Calculated properties

Within HSE06 hybrid DFT, Pt substituting for Si (Pt_Si) in β-CSi (3C polytype, charge -1, spin 3/2, about Td symmetry, nucleus: C with 4 Si at 1.88 to 1.89 Å, 3.62 Å from the atom with the most spin, mean of 12 alike) is found to have a smallest-magnitude principal value of the ¹³C hyperfine tensor of 0.48 MHz, a middle principal component of the carbon-13 HFC tensor (ordered by magnitude) of 0.75 MHz, a largest-magnitude principal component of the carbon-13 HFC tensor of 1.18 MHz and a part of the ¹³C hyperfine constant a_iso due to core-electron spin polarization of -0.14 MHz. Ge on C's site next to O on C's site in C (space group Fd-3m) (charge -1, spin 1/2, about C1 symmetry, nucleus: C with 3 C at 1.48 to 1.49 Å, with the most spin) was studied in HSE06 hybrid DFT, where its smallest-magnitude principal value of the ¹³C hyperfine tensor equals 86.9 MHz, its middle principal component of the carbon-13 HFC tensor (ordered by magnitude) equals 88.6 MHz, its largest-magnitude principal component of the carbon-13 HFC tensor equals 308 MHz and its part of the ¹³C hyperfine constant a_iso due to core-electron spin polarization equals -87.9 MHz.